Q: What does LDA give for Ta$_6$C$_3$N (#146)?
A: The near-Fermi-level density of states (DOS, window half-width ≈ 0.2 eV) is 0.473 states/eV per atom.

Q: What does HISS give for FePt$_3$B$_2$ (#42) (in the FeNi$_3$B$_2$ lattice)?
A: The calculated band gap is 0.00 eV.

Q: What does r2SCAN give for Cd$_2$OS (#156) (pressurized to 1 GPa) (remark: without LO-TO splitting)?
A: The top zone-centre optical mode is 426 cm⁻¹.

Q: What does PBEsol give for ordered ScGa$_{0.5}$Al$_{1.5}$ (#25)?
A: The ΔE$_f$ is -0.52 eV atom⁻¹.

Task: estimate the PBEsol result for ordered In$_{0.8}$Ga$_{0.2}$As$_{0.2}$Sb$_{0.8}$ (#44) (pressurized to 4.5 GPa) (remark: without LO-TO splitting).
Answer: top zone-centre optical mode 226 cm⁻¹

Task: estimate the HSE06 result for Mo$_2$N (#162).
Answer: ΔE$_f$ -0.24 eV atom⁻¹
Experimentally, Mo2N (phase not stated) has a formation enthalpy of -19.5 kcal/mol (298.15 K, combustion calorimetry).

Q: What does GW (G0W0 from HSE06) give for Zn2GeO4 (I-42m)?
A: The calculated lowest direct bandgap is 5.025 eV.
As measured, Zn2GeO4 (R-3) has a band gap of 4.9 eV (300 K).

Task: estimate the SOGGA result for Sr$_2$ScTaO$_6$ (#123) (remark: without LO-TO splitting).
Answer: top zone-centre optical mode 849 cm⁻¹